{"compound": "Ga₆N₅As", "space_group": "P31m", "method": "PBEsol", "remark": "doubtful", "ε_s": 13}
{"compound": "AgTaO3", "space_group": "C2/m", "system": "+0.8% biaxial strain in the (010) plane", "method": "r²SCAN", "longest O bond length in the first coordination shell [Å]": 2.266, "lattice strain Δd/d_0 of the (010) planes [%]": -0.778}
{"compound": "TaP2", "space_group": "C2/m", "method": "r2SCAN+SOC", "mean atomic volume [A^3/atom]": 16}
{"compound": "Mo2CuB2", "space_group": "Immm", "method": "PBEsol", "bulk modulus B_0 [GPa]": 296}
{"compound": "Li3AgIn2Cl6", "space_group": "C2", "method": "PBEsol", "formation enthalpy [eV per atom]": -1.2}
{"compound": "TiAu₂Zn", "space_group": "Fm3̄m", "method": "r²SCAN", "density [g/cm³]": 12.99, "mean distance to the closest neighbouring atom [Å]": 2.761, "a [Å]": 6.376, "average nearest-neighbor distance at the 12-coordinate Au site [Å]": 2.903}
{"compound": "spinel titanium disulfide", "method": "LDA", "remark": "without LO-TO splitting", "highest-frequency Γ mode without LO–TO splitting [cm^-1]": 393}
{"compound": "CdHfN₂", "space_group": "P3m1", "method": "r2SCAN+rVV10", "calculated band gap E_g [eV]": 1.5}